Computed values

Compound & Symmetry & Theory & Remark & Electron band mass [m_0] \\
\hline
O2Se & P212121, no. 19 & r2SCAN+D3(BJ) & doubtful & 1.94 \\